Calculated properties

Task: estimate the DFT-HSE06 result for Ge₃Se₂SnTe₂ (P4mm) (uniaxially strained by +1.6% along [110], zero transverse strain).
Answer: calculated band gap 0.60 eV